{"compound": "ILi2Na3O6", "space_group": "C2/m, #12", "method": "DFT (r2SCAN)", "zz component of the Li electric-field-gradient tensor in its principal axis system [×10²¹ V/m²]": -0.25, "Li quadrupolar asymmetry parameter η_Q": 0.76, "unsigned quadrupole coupling constant (QCC) of Li [MHz]": 0.237, "Li NQR frequency ν_NQR (highest line) [MHz]": 0.130, "zz component of the I electric-field-gradient tensor in its principal axis system [×10²¹ V/m²]": 2.90, "I quadrupolar asymmetry parameter η_Q": 0.05}
{"compound": "CrLa3O12Ti3", "space_group": "P1, #1", "method": "hybrid DFT (HSE06)", "magnitude of the largest Cr magnetic moment within atomic spheres [μB]": 2.39}
{"compound": "CaNp2O9Rb3", "space_group": "P-3m1, #164", "method": "DFT (r2SCAN)", "ΔE_f [eV atom⁻¹]": -2.74}
{"compound": "CaMn4Sn6", "space_group": "I-42m", "method": "DFT (r2SCAN)", "zz component of the Ca electric-field-gradient tensor in its principal axis system [×10²¹ V/m²]": 1.63, "Ca quadrupolar asymmetry parameter η_Q": 0.43, "unsigned quadrupole coupling constant (QCC) of Ca [MHz]": 1.61, "Ca NQR frequency ν_NQR (highest line) [MHz]": 0.338, "zz component of the Mn electric-field-gradient tensor in its principal axis system [×10²¹ V/m²]": -5.11, "Mn quadrupolar asymmetry parameter η_Q": 0.94}
{"compound": "SbSc4SnTe2", "space_group": "P2/m, #10", "system": "121Sb Mössbauer parameters", "method": "r²SCAN+rVV10", "Sb Mössbauer isomer shift with respect to InSb [mm/s]": 1.50, "quadrupolar coupling constant at the Sb nucleus [mm/s]": -0.19, "zz component of the Sb electric-field-gradient tensor in its principal axis system [×10²¹ V/m²]": 0.44, "Sb quadrupolar asymmetry parameter η_Q": 0.21}
{"compound": "C4H5AgN4S2", "space_group": "P-1, #2", "method": "r²SCAN+rVV10", "elastic modulus c45 [GPa]": -0.7, "elastic modulus c46 [GPa]": -0.3, "elastic modulus c56 [GPa]": -3.8}
{"compound": "LaNiRhAsP", "space_group": "P4/nmm", "method": "DFT (r2SCAN)", "worst-axis resistivity scaling figure of merit ρ_0 × λ [×10⁻¹⁶ Ω m²]": 55.9}
{"compound": "HfNb2Ta", "space_group": "P4/mmm, #123", "method": "DFT (r2SCAN)", "bulk modulus B [GPa]": 152}